Calculated properties

compound; space group; system; method; nearest-neighbor distance averaged over all atoms [angstrom]; film thickness (nucleus to nucleus) [angstrom]; shortest interatomic distance [angstrom]
GaAlP₂ (gallium aluminum phosphide); R3m; (112̄0) face, 7.8 Å thin film; DFT-PBE; 2.352; 6.258; 2.340